DFT results

r2SCAN+rVV10 run on clean W(110) surface, reaction C8H18O3P* + H2 → OctPO3H2 + H* at a full inhibitor layer of octylphosphonic acid (bound by OctPO3H2 → PC8H18O3* + ½ H2; 5.4 per nm²), 1.48 nm² periodic slab model finished: H–O separation at the saddle point for the bond that forms = 1.16 angstrom, H-H distance at the transition state, for a bond that the reaction breaks = 1.13 angstrom, O-W interatomic distance at the TS geometry (min. of 3 bonds broken in the reaction) = 2.17 angstrom, longest of the 3 scissile O–W bond lengths in the TS geometry = 2.51 angstrom, lower limit on the imaginary-mode wavenumber at the TS = 577 cm-1, ZPE correction to the transition-state energy, relative to the separated reactants = 0.07 eV
transition-state theory on ωB97M-V//r2SCAN+rVV10 run on amorphous HfO2 with 6.7 OH/nm², reaction HfCl4 → HfCl4* (between the inhibitors) at a full inhibitor layer of pinacolborane (bound by HBpin + H* → BC6H12O2* + H2; 3.3 per nm²), less one molecule per cell,, 1.19 nm² supercell, gas pressure 10 Pa (remark: not checked against measurements; from a constrained structure, not a true saddle; one patch of a glass that a learned potential made; the product can fall back, so it assumes a further step that takes 1 s; the top may be a constrained point on the way into the layer; with estimated vibrations) finished: common logarithm of the net per-site reaction rate in s⁻¹ at 150 °C, competition from other reactions ignored = 4.2, common logarithm of the net per-site reaction rate in s⁻¹ at 250 °C, competition from other reactions ignored = 4.1, common logarithm of the net per-site reaction rate in s⁻¹ at 350 °C, competition from other reactions ignored = 3.0
r2SCAN+rVV10 run on bare TiN(100), MoCl5 adsorbed on a full inhibitor layer of methanesulfonic acid (bound by MeSO3H → CH3SO3* + ½ H2; 5.6 per nm²), less one molecule per cell,, 1.78 nm² cell (remark: the adsorbed precursor is ionized, so this holds only at about one per cell) finished: shortest Cl–H distance between the molecule and an inhibitor (Cl in the molecule, H in the inhibitor) = 2.44 angstrom, height of the precursor Mo atom above the topmost heavy atom of the undisturbed layer = 1.6 angstrom, Bader net charge of the adsorbate = -0.76 e
r2SCAN+rVV10 run on clean Ru(0001) surface, reaction HfCl4 → HfCl3* + Cl* at a full inhibitor layer of p-toluidine (bound by toluidine → C7H8N* + ½ H2; 1.9 per nm²), less one molecule per cell,, 1.57 nm² periodic slab model (remark: not checked against measurements) finished: transition-state energy relative to the separated reactants = -3.07 eV, surface reaction barrier starting from the adsorbed state = 0.03 eV, TS energy on the inhibited surface relative to that on the uninhibited surface, each at its best site = -0.25 eV, final-state energy with products adsorbed, relative to reactants at infinite separation = -3.46 eV
HSE06-D3(BJ)//r2SCAN+rVV10 run on amorphous SiO2 with 4.1 OH/nm², reaction O-[C3H9Si]* + ZrCp(NMe2)3 → O-Zr(C5H5)(NMe2)2* + [C3H9Si]NMe2 (ZrCp(NMe2)3 = (cyclopentadienyl)tris(dimethylamido)zirconium) at a full inhibitor layer of (dimethylamino)trimethylsilane (bound by SiMe3(NMe2) + H* → SiC3H9* + C2H7N; 2.8 per nm²), less one molecule per cell,, 1.45 nm² periodic slab model (remark: not checked against measurements; a spectator ligand has slipped on or left its metal; one patch of a glass that a learned potential made; the slab has a lower form) finished: final-state energy with products adsorbed, relative to reactants at infinite separation = 0.21 eV
r2SCAN+rVV10 run on clean Cu(111) surface, reaction [C6H6N]* + Cu(hfac)2 → hfac* + [C6H6N]Cu(hfac) (Cu(hfac)2 = bis(hexafluoroacetylacetonato)copper) at a full inhibitor layer of aniline (bound by aniline → C6H6N* + ½ H2; 5.4 per nm²), less one molecule per cell,, 1.48 nm² periodic slab model (remark: not checked against measurements; a product has no bond to the surface, and might desorb; a surface atom is drawn up, over an unknown barrier) finished: overall reaction energy, separated reactants to separated products = 2.75 eV